Relaxed structures from a DFT study of P on Nb's site at the 1/2⟨111⟩ edge dislocation in Nb (Im-3m)

They can include metastable forms and reference structures, such as a clean host or a free molecule. Learned potentials proposed many of the starting structures, and made any amorphous part.

The defect in the perfect supercell (Nb215P), relaxed in PBEsol with the first 40 atoms held:
216
Lattice="22.6749 0 0 11.3375 20.8283 4.0084 0 0 8.0168" pbc="T T T"
Nb 14.172 0 0
Nb 15.117 0 2.672
Nb 15.117 9.257 2.672
Nb 9.448 13.886 2.672
Nb 12.282 13.886 2.672
Nb 15.117 13.886 2.672
Nb 17.951 13.886 2.672
Nb 14.172 2.314 4.008
Nb 14.172 6.943 4.008
Nb 14.172 11.571 4.008
Nb 22.675 16.2 4.008
Nb 25.509 16.2 4.008
Nb 28.344 16.2 4.008
Nb 13.227 0 5.345
Nb 13.227 9.257 5.345
Nb 10.393 13.886 5.345
Nb 13.227 13.886 5.345
Nb 16.061 13.886 5.345
Nb 18.896 13.886 5.345
Nb 24.565 18.514 5.345
Nb 27.399 18.514 5.345
Nb 12.282 11.571 6.681
Nb 15.117 11.571 6.681
Nb 20.785 16.2 6.681
Nb 23.62 16.2 6.681
Nb 26.454 16.2 6.681
Nb 29.288 16.2 6.681
Nb 14.172 9.257 8.017
Nb 11.338 13.886 8.017
Nb 14.172 13.886 8.017
Nb 17.006 13.886 8.017
Nb 25.509 18.514 8.017
Nb 13.227 11.571 9.353
Nb 16.061 11.571 9.353
Nb 21.73 16.2 9.353
Nb 24.565 16.2 9.353
Nb 27.399 16.2 9.353
Nb 30.233 16.2 9.353
Nb 23.62 18.514 10.689
Nb 26.454 18.514 10.689
Nb 8.493 0.011 0.002
Nb 11.334 0.004 0.001
Nb 4.701 2.343 1.336
Nb 7.533 2.334 1.343
Nb 10.385 2.314 1.346
Nb 13.227 2.316 1.338
Nb 16.065 2.315 1.332
Nb 18.903 2.322 1.326
Nb 21.747 2.325 1.32
Nb 1.904 2.352 1.311
Nb 4.699 6.911 1.336
Nb 7.531 6.92 1.342
Nb 10.383 6.942 1.347
Nb 13.225 6.942 1.339
Nb 20.815 4.629 2.641
Nb 23.641 4.628 2.62
Nb 3.77 0.027 2.662
Nb 6.608 0.011 2.672
Nb 9.44 0.006 2.675
Nb 12.276 0.003 2.674
Nb 17.961 0.006 2.668
Nb 20.796 0.007 2.671
Nb 3.752 4.628 2.659
Nb 6.592 4.628 2.687
Nb 9.441 4.629 2.684
Nb 12.28 4.629 2.679
Nb 15.119 4.628 2.669
Nb 17.959 4.63 2.668
Nb 6.605 9.244 2.671
Nb 26.443 9.231 2.664
Nb 9.439 9.25 2.676
Nb 12.275 9.254 2.674
Nb 17.958 9.254 2.67
Nb 20.794 9.251 2.671
Nb 23.617 9.261 2.684
Nb 20.786 13.885 2.673
Nb 23.619 13.881 2.675
Nb 2.835 2.331 4.009
Nb 5.637 2.335 4.023
Nb 8.485 2.323 4.018
Nb 11.333 2.317 4.014
Nb 17.012 2.316 4.002
Nb 19.86 2.324 3.998
Nb 22.708 2.335 3.992
Nb 5.635 6.923 4.024
Nb 8.483 6.933 4.019
Nb 11.332 6.941 4.015
Nb 17.011 6.941 4.002
Nb 19.858 6.935 3.999
Nb 22.706 6.923 3.994
Nb 25.508 6.927 4.006
Nb 8.498 11.567 4.006
Nb 11.336 11.569 4.009
Nb 17.008 11.571 4.008
Nb 19.845 11.568 4.01
Nb 22.676 11.567 4.012
Nb 25.507 11.564 4.008
Nb 28.338 11.565 4.003
Nb 11.339 16.203 4.011
Nb 14.172 16.204 4.008
Nb 17.005 16.203 4.006
Nb 19.838 16.206 4.009
Nb 31.18 16.204 4.009
Nb 7.55 0.007 5.345
Nb 10.385 0.004 5.347
Nb 16.068 0.003 5.343
Nb 18.905 0.007 5.34
Nb 21.738 0.013 5.346
Nb 10.384 4.628 5.348
Nb 13.225 4.629 5.347
Nb 16.064 4.628 5.338
Nb 18.902 4.629 5.333
Nb 21.751 4.63 5.329
Nb 21.736 9.247 5.344
Nb 7.548 9.25 5.346
Nb 10.383 9.251 5.348
Nb 16.068 9.254 5.343
Nb 18.904 9.252 5.342
Nb 27.4 9.263 5.332
Nb 7.557 13.885 5.343
Nb 21.73 13.884 5.348
Nb 24.564 13.883 5.346
Nb 27.398 13.881 5.34
Nb 10.395 18.519 5.346
Nb 13.227 18.522 5.346
Nb 16.059 18.527 5.34
Nb 18.891 18.522 5.341
Nb 21.726 18.519 5.344
Nb 30.235 18.517 5.345
Nb 1.9 0.027 5.352
Nb 4.702 4.629 5.395
Nb 7.527 4.629 5.376
Nb 24.591 4.631 5.356
Nb 24.574 9.23 5.354
Nb 6.596 2.323 6.695
Nb 9.441 2.32 6.689
Nb 12.28 2.314 6.684
Nb 15.118 2.315 6.678
Nb 17.96 2.315 6.67
Nb 20.812 2.337 6.675
Nb 23.645 2.348 6.68
Nb 3.766 2.357 6.705
Nb 3.763 6.905 6.705
Nb 6.596 6.932 6.696
Nb 9.441 6.935 6.69
Nb 12.279 6.942 6.685
Nb 15.117 6.942 6.678
Nb 17.959 6.943 6.671
Nb 20.81 6.924 6.674
Nb 23.641 6.914 6.68
Nb 6.611 11.566 6.679
Nb 9.446 11.569 6.68
Nb 17.955 11.567 6.682
Nb 20.79 11.564 6.684
Nb 23.623 11.559 6.684
Nb 26.454 11.563 6.678
Nb 9.449 16.201 6.683
Nb 12.284 16.205 6.684
Nb 15.117 16.203 6.679
Nb 17.951 16.202 6.677
Nb 12.281 20.822 6.692
Nb 0.018 0.027 8.021
Nb 2.834 0.024 8.015
Nb 5.65 0.027 8.012
Nb 17.012 0.003 8.014
Nb 19.855 0.013 8.014
P 2.832 4.627 8.016
Nb 5.621 4.624 8.035
Nb 8.513 4.628 8.033
Nb 11.335 4.628 8.022
Nb 14.172 4.628 8.017
Nb 17.008 4.629 8.011
Nb 19.829 4.63 8
Nb 22.72 4.633 7.997
Nb 5.65 9.23 8.011
Nb 8.489 9.244 8.019
Nb 19.851 9.247 8.014
Nb 22.693 9.23 8.021
Nb 25.509 9.233 8.018
Nb 11.332 9.254 8.02
Nb 17.01 9.254 8.015
Nb 8.501 13.882 8.016
Nb 19.843 13.88 8.017
Nb 22.676 13.883 8.019
Nb 25.51 13.882 8.017
Nb 28.342 13.883 8.014
Nb 11.343 18.521 8.021
Nb 14.175 18.522 8.016
Nb 17.006 18.519 8.012
Nb 19.836 18.518 8.015
Nb 22.673 18.515 8.018
Nb 28.345 18.517 8.016
Nb 31.183 18.519 8.019
Nb 16.064 6.943 9.349
Nb 18.903 6.938 9.344
Nb 21.747 6.934 9.339
Nb 24.577 6.9 9.328
Nb 27.396 11.559 9.349
Nb 16.062 16.205 9.35
Nb 16.064 20.825 9.34
Nb 7.554 11.564 9.351
Nb 10.388 11.567 9.353
Nb 18.898 11.569 9.354
Nb 21.733 11.563 9.352
Nb 24.564 11.563 9.355
Nb 10.395 16.205 9.355
Nb 13.229 16.202 9.355
Nb 18.895 16.201 9.352
Nb 26.453 13.884 10.687
Nb 29.287 13.881 10.686
Nb 12.286 18.527 10.692
Nb 15.118 18.523 10.687
Nb 17.949 18.523 10.69
Nb 20.783 18.517 10.688
Nb 29.293 18.519 10.689
Nb 32.127 18.521 10.691
